Simulation summary

Task: estimate the r2SCAN meta-GGA result for gamma-TiAl (space group P4/mmm) (remark: not checked against measurements).
Answer: product ρλ of resistivity and mean free path (constant mean free path, along a) 8.44 ×10⁻¹⁶ Ω m², product ρλ of resistivity and mean free path (constant mean free path, along c) 10.7 ×10⁻¹⁶ Ω m² and product ρλ of resistivity and mean free path (constant mean free path, averaged over directions) 9.07 ×10⁻¹⁶ Ω m²

Q: What does PBE0-D3(BJ)//ωB97X-D3(BJ) give for the gas-phase dissociative electron attachment e⁻ + SeMe(SiH3) → Se(SiH3)⁻ + CH3 (remark: not checked against measurements)?
A: The thermochemical threshold energy at 0 K is 0.02 eV.